| Crystal | Space group | System | Method | Remark | Result |
|---|---|---|---|---|---|
| Hf₀.₇₅Zr₀.₂₅O₂ in the polar orthorhombic phase (space group Pca2_1, No. 29) with uncompensated V_O on 4.69% of O sites | - | mechanically free, single SQS configuration Hf₂₄Zr₈O₆₁, uniform polarization flip, spacer layers turn polar and polar layers turn into spacers | r²SCAN+rVV10 | not checked against measurements; an electronic state is unsure; a structure wasn't relaxed in its final electronic state | total energy change on polarization reversal with the dopant configuration frozen 10.1 meV per formula unit |
| Sc-doped monoclinic Hf₀.₅Zr₀.₅O₂ (P21/c) with Sc on 6.25% of cation sites and charge-compensating vacancies on 1.56% of O sites | - | on a (001) polar-phase template at +3% epitaxial strain, in its own energetically favored orientation, one Hf₁₅Zr₁₅Sc₂O₆₃ quasirandom configuration | r²SCAN+rVV10 | - | average effective coordination number of Sc 6.1; mean bond length around Sc 2.135 Å; average effective coordination number of Hf 6.6; mean bond length around Hf 2.129 Å; average effective coordination number of Zr 6.6; mean bond length around Zr 2.142 Å |
| polar orthorhombic (Pca21) HfO2 with Ba on 3.12% of the cation sites and compensating vacancies on 1.56% of the O sites | - | clamped to the polar phase's (001) plane at -1% biaxial strain, in its own lowest orientation, one quasi-random Hf31BaO63 cell | HSE06 on r²SCAN+rVV10 geometries | not checked against measurements | top of the occupied states relative to that of the polar orthorhombic Pca2_1 film, anion-aligned 0.00 eV; conduction band minimum relative to that of the polar Pca21 film (aligned at the anions) 0.00 eV |
| the reaction Mo(NH2)F* + H* → Mo(NH2)* + HF* on Mo/N-terminated β-Mo2N(001) | - | - | r²SCAN+rVV10//rev-vdW-DF2 | this method puts whole depositions too far uphill | reaction energy with each species adsorbed separately 2.24 eV |
| substitutional Hf at a site 4.4 Å below the Mo(110) surface | - | - | r²SCAN+rVV10 on rescaled rev-vdW-DF2 geometries | the same calculation in rev-vdW-DF2 missed its lab check on pure metals | reaction energy ΔE for host + Hf(s) → Hf-substituted host + Mo(s) -0.52 eV |
| monoclinic gallium(III) oxide | - | vacancy–N complex (v(Ga)–N(O)), charge +3, at a 4-fold site of Ga and a 3-fold site of O, C1 but nearly Cs symmetry, local vibrational mode: the 3rd highest of 3, mostly of atoms other than the defect's N | r2SCAN meta-GGA | its lab check passed, but had no case like this; the defect's name may not fit its relaxed structure | harmonic ¹⁴N → ¹⁵N isotope shift for the defect N atom -2.5 cm^-1 |
| substrate-free HfO₂ film 6 cation layers thick, cut parallel to the (110) plane of the tetragonal P42/nmc crystal | - | (a, b, c) = (3.6, 3.6, 5.2) Å for indexing, 2:1 Cl-for-O exchange on both faces, 1 O replaced per face per 26 Å² cell | r²SCAN on r²SCAN+rVV10 geometries | not checked against measurements | E_rel of the parent crystal (reference: bulk monoclinic P21/c) 147.5 meV per cation |
| elementary step Al(C₂H₅)₃* + CoCl₂* → Al(C₂H₅)₃Cl* + CoCl* on Al/Co-terminated CoAl(110) | - | - | r²SCAN+rVV10//rev-vdW-DF2 | the same calculation in rev-vdW-DF2 missed its lab check; the energy of spin polarization is rev-vdW-DF2's; may be too high, as its change with spin is borrowed; only an estimate, as no saddle converged; the slab's lower magnetic state isn't used | activation barrier with respect to the separately adsorbed reactants 0.07 eV |
| β-Si₃N₄(0001) with surface densities of 6.0 nm⁻² NH₂ and 6.0 nm⁻² NH, following replacement of 6.0 nm⁻² NH₂ with F | - | reaction NH2(surface) + HF(g) → F(surface) + NH3(g), 1.50 nm² surface cell | RPBE//r²SCAN+rVV10 | not checked against measurements | average ΔE of reaction over the coverage range from zero to the present coverage -1.09 eV; average ΔE of reaction over the coverage range from 4.0 per nm² to the present coverage -0.98 eV |
| gas-phase dissociation Al(nPr)Cl2 → Al(nPr)Cl + Cl | - | - | ωB97M-V//ωB97X-D3(BJ) | not checked against measurements | bond strength (BDE, 0 K) 5.16 eV |
| gas-phase reaction e + OCH₂CF₃ → CF₃CHO + H⁺ + 2e | - | parent molecule: 2,2,2-trifluoroethoxyl radical | r²SCAN-D4//ωB97X-D3(BJ) | not checked against measurements | thermochemical threshold at 0 K 14.81 eV |
| interfacial Cl in the Cu(111)/Al₂O₃(0001) coincidence interface (alpha polymorph of Al₂O₃, Al-terminated) | - | Γ = 1/0.72 atoms/nm², 13:4 interface supercell, twisted by 13.9°, Al₂O₃ lattice strained -4.2% and -4.2% | DFT (PBEsol) | the same calculation in r2SCAN missed its lab check; an idealized interface, with no sites tried inside the Al2O3; the cell's two interfaces act on each other across the thin layer; the fracture surfaces are metastable | solute-induced change in the work of separation per solute atom in the Rice-Wang model, solute on the Cu side after fracture (negative = embrittling) -3.70 eV |
| C–O bond scission in CO* to give C* and O* on Rh(111) at a precoverage of 4.0 C/nm² | - | surface cell area 1.01 nm² | RPBE//rev-vdW-DF2 | not checked against measurements | reaction energy with each species adsorbed separately 2.00 eV |
| ZrF₄ (amorphous) | - | top Zr atom (originally bonded to 6 F) carrying 1 Cl (the surface has 1 F fewer), 1.39 nm² surface cell | r²SCAN+rVV10 | one site of one small amorphous model | Zr Bader charge 2.79 e; Zr atom outward displacement 0.00 Å; minimum Zr-surface bond length 2.02 Å; Nb(Zr–surface), remaining 5 |
| TaN (tantalum mononitride) | P6̄m2, No. 187 | freestanding 1.27 nm (101̄0) film, 10-atomic-layer slab, asymmetrically terminated, topmost layer Ta | RPBE on rescaled r²SCAN geometries | this method missed its lab check on elements' work functions | WF (avg. of top and bottom faces) 5.19 eV |
| the reaction CHCNCH* → CHNC* + CH* on Ir(111) | - | - | r²SCAN+rVV10//rev-vdW-DF2 | the same calculation in rev-vdW-DF2 missed its lab check | reaction barrier measured from the adsorbed reactant 1.22 eV |